Cu2ZnGeTe3S (space group Cm, #8), nitrogen replacing sulfur; HSE; acceptor ionization energy (0/−1): 0.05 eV; (0/−1) CTL below the CBM: 0.44 eV
CuZn3InS5 (space group P1), N on S's site, site 1a at 0.37 0.41 0.8; r2SCAN with HSE06 band edges (remark: further charges may be stable); acceptor ionization energy (0/−1): 0.33 eV; (0/−1) CTL below the CBM: 1.85 eV